First-principles data

Q: What does HSE06 on r2SCAN geometries give for an O atom (bonded to 1 Ga and 2 Zn; 2.93 Å from the defect) at an O vacancy holding one H (charge +1; as H on metal; the missing O was bonded to 2 In and 1 Ga; nearest metals Ga at 2.0 Å, In at 2.1 Å, In at 2.7 Å, Ga at 3.0 Å and Zn at 3.3 Å) in amorphous InGaZnO4 of low density (5.53 g/cm³) (remark: such values missed their lab check; a learned potential made the glass)?
A: The quadrupole coupling C_Q of ¹⁷O is 5.24 MHz.

Task: estimate the harmonic transition-state theory on optB88-vdW//rev-vdW-DF2 result for the fragmentation of adsorbed Al(N(CH3)2)3 into surface-bound Al(N(CH3)2)2 and N(CH3)2 species on the (111) face of Al3Sc terminated by aluminum and scandium (remark: the same calculation in rev-vdW-DF2 missed its lab check on barriers).
Answer: log10 of the forward rate constant in s⁻¹ (200 °C) 7.2, log10 of the forward rate constant in s⁻¹ (300 °C) 8.2, log10 of the forward rate constant in s⁻¹ (400 °C) 8.9, log10 of the backward rate constant in s⁻¹ (300 °C, per site at unit coverages) 7.9 and log10 of the reaction probability per collision from the gas (300 °C) 0.0

Q: What does DFT-PBEsol give for a random distribution of Si on the Al sublattice of aluminium in Fm-3m (12.0 per 100 lattice sites)?
A: The density is 2.83 g/cm³ and the volume change from the perfect crystal with as many sites (uncertain by 0.5 points or more) is -1.9 %.

Task: estimate the r2SCAN+rVV10//rev-vdW-DF2 result for the reaction MoF6* → MoF5* + F* on Mo(110) precovered with 10.7 NH per nm² (1.12 nm² cell) (remark: the same calculation in rev-vdW-DF2 missed its lab check on clean surfaces' barriers; DFT didn't follow the whole path).
Answer: activation barrier from the adsorbed reactant 0.74 eV

Task: estimate the r2SCAN ΔSCF result for N_O–Li_i in low quartz (silicon(IV) oxide) (charge 0, atom: Li with 1 N at 1.93 Å, 3 O at 2.00 to 2.02 Å and 2 Si at 2.52 to 2.60 Å, part of the defect) (remark: such values missed their lab check, which had only other elements).
Answer: core-level Li 1s binding-energy shift (relative to interstitial Li at charge +1) -1.98 eV, initial-state part of the Li 1s shift (relative to interstitial Li at charge +1) -1.76 eV and final-state (screening) part of the Li 1s shift (relative to interstitial Li at charge +1) -0.22 eV

Q: What does DD-r2SCAN give for a Te_O center in m-hafnium dioxide (on the O site with 3 Hf neighbours at a mean 2.08 Å, net spin 1 μB at charge +3 and 0 μB at charge +2, in a metastable form at charge +3) (remark: it has rearranged away from the named sites; one charge is never the lowest (negative U); the host also self-traps holes; such values missed their lab check)?
A: The vertical emission energy if radiative (hole capture at charge +2) is 1.31 eV and the vertical photoionization energy (hole release from charge +3) is 3.34 eV.

Task: estimate the DFT-r2SCAN result for a Ga atom (neighbours O at 1.77, 1.84 and 1.88 Å; H at 1.65 Å; nearest metal Zn at 2.66 Å; 1.65 Å from the defect) at an O vacancy holding two H (charge 0; as two H on metals; the missing O was bonded to 2 Ga and 2 Zn; nearest metals Ga at 1.9 Å, Zn at 2.3 Å, Zn at 2.7 Å, Zn at 3.0 Å and Ga at 3.0 Å) in a-GaZnO (Ga:Zn = 1:1) (remark: such values missed their lab check; a learned potential made the glass; the sign means little, as η is near 1).
Answer: quadrupole coupling C_Q of ⁷¹Ga -19.7 MHz and field-gradient asymmetry η 0.90

Q: What does DFT-r2SCAN give for wurtzite-type ZnO substituted with sodium on 4.17% of the cation sites and compensating oxygen vacancies on 2.08% of the oxygen sites (stress-free, one quasi-random Zn46Na2O47 cell) (remark: not checked against measurements)?
A: The lattice constant a is 3.254 Å and the lattice constant c is 5.227 Å.

Task: estimate the HSE06-D3(BJ)//r2SCAN+rVV10 result for the reaction Zn* + F* + H(Me2amd)(g) → Zn(Me2amd)* + HF(g) (Me2amd = N,N'-dimethylacetamidinate) at a top Zn atom (originally bonded to 5 F) on ZnF2(110) surface (1.65 nm² cell) (remark: not checked against measurements).
Answer: reaction energy of the ligand's uptake -0.20 eV

Q: What does HSE06-D3//r2SCAN+rVV10 give for CF adsorbed on the clean α-Al2O3(0001) surface (coverage 0.73 per nm², reacted: split into C (on Al and O) and F (on Al), 1 C-F bond opened) (remark: not checked against measurements; other products may be lower)?
A: The reactive adsorption energy from the gas (negative if exothermic) is -2.70 eV.

Task: estimate the PBEsol on r2SCAN+rVV10 geometries result for (001)-oriented polar orthorhombic Hf0.5Zr0.5O2 (space group Pca2_1) between short-circuited titanium-terminated TiN(111) electrodes (8 cation planes thick, ordered alloy, rock-salt TiN strained to fit the film, abrupt single-domain model, polarization counted from cubic fluorite, with Ti in place of all the outermost cations at its top interface) (remark: not checked against measurements).
Answer: energy difference between the polarities (polarized up minus down) -0.24 J/m²

Task: estimate the DFT-HSE06 result for mitrofanovite Pt3Te4 (r2SCAN structure) (remark: without dispersion, so weakly bound layers or chains may lie too far apart).
Answer: mean Fermi velocity 8.16 ×10⁵ m/s